{"compound": "PbCd3S2Se2", "space_group": "Cm", "system": "+1% biaxial strain in the (100) plane", "method": "GGA-PBEsol", "mean electron mass [electron masses]": 0.26}
{"compound": "InScBiI", "space_group": "P-6m2", "method": "GGA-PBE", "density of states within about 0.2 eV of the Fermi level [states/eV per atom]": 0.602}
{"compound": "monoclinic Sn3N2P2", "space_group": "Pm, No. 6", "method": "MACE-MPA-0 (machine-learned potential)", "energy of formation [eV per atom]": 0.25}
{"compound": "LaPtZnGa", "space_group": "R3m", "method": "r²SCAN", "remark": "doubtful: it includes the strain energy of another functional's geometry", "energy of formation [eV per atom]": -0.78}
{"compound": "orthorhombic GeF2", "space_group": "Pnma, No. 62", "method": "GGA-PBE", "remark": "doubtful: it relaxed to a cell whose proportions differ from the given one's by over 8%", "computed band gap [eV]": 3.77}
{"compound": "orthorhombic HgCdSSe", "space_group": "Pmm2, No. 25", "method": "r2SCANh", "computed band gap [eV]": 0.85}
{"compound": "Al8C3Sn3", "space_group": "C2/m", "method": "PET-OMat-S (machine-learned potential)", "energy of formation [eV per atom]": 0.22}
{"compound": "cubic SnZr5N8 (tin zirconium nitride)", "space_group": "F-43m, No. 216", "method": "PET-OMat-S (machine-learned potential)", "bulk modulus [GPa]": 186}